Calculated properties

Calculations on CaYRh2Zn [Imm2] with r²SCAN yield a worst-axis ρ0λ of 21.0 ×10⁻¹⁶ Ω m². Calculations on Ga6V6Sc [Immm] with r²SCAN yield a distance between nearest vanadium atoms of 2.57 Å, a first-neighbor distance r(V–Ga) of 2.63 Å and a first-neighbor distance r(Sc–Ga) of 2.76 Å. Calculations on OsCaSr2O6 [P21/c] with r²SCAN yield a separation of the two highest valence bands in the VBM spin channel of 0.00 eV. Calculations on EuCs2F6 [P-3m1] with r²SCAN yield a fluorine 2p occupation number per atom of 5.5 and a VBM-referenced center of mass of the occupied F 2p partial DOS of -1.28 eV. With r²SCAN, we obtain for ordered Ba0.5Ca0.5Pd5 [Pmmm] a barium 5p occupation number per atom of 6.0, a centre of gravity of the occupied Ba 5p states with respect to the Fermi energy of -12.72 eV, a palladium 4d occupation number per atom of 9.4 and a centre of gravity of the occupied Pd 4d states with respect to the Fermi energy of -2.45 eV. With r²SCAN, we obtain for SnSmF7 [P21/c] a 11 component of the elastic stiffness tensor in Voigt notation of 95.6 GPa, a 12 component of the elastic stiffness tensor in Voigt notation of 23.9 GPa, a 13 component of the elastic stiffness tensor in Voigt notation of 40.4 GPa, a 22 component of the elastic stiffness tensor in Voigt notation of 62.5 GPa, a 23 component of the elastic stiffness tensor in Voigt notation of 38.6 GPa and a 33 component of the elastic stiffness tensor in Voigt notation of 96.7 GPa. With r²SCAN, we obtain for ordered SrMg0.5Zn3.5 [P-4m2] a spectral extent of optical hyperbolicity of 0.00 eV and an average interband ε₂ between 800 and 2500 nm of 31. With r²SCAN, we obtain for Pb2Zn2K3Rb [Pm] an E(VB) − E(VB−1) of 0.48 eV.